r2SCAN on HSE06 geometries run on zincblende SiGe, pair made of tin replacing germanium and hydrogen at an interstitial site, an ordered alloy, charge 0, spin 1/2, about C3v symmetry, nucleus: H with 1 Si at 1.56 Å, part of the defect, 4.41 Å from the atom with the most spin (remark: this charge is never the stable one; sensitive to the k-mesh; rough, as it's sensitive to the k-mesh) finished: ¹H Fermi contact coupling = 97.0 MHz, T(¹H) (A∥ = A_iso + 2T) = 0.06 MHz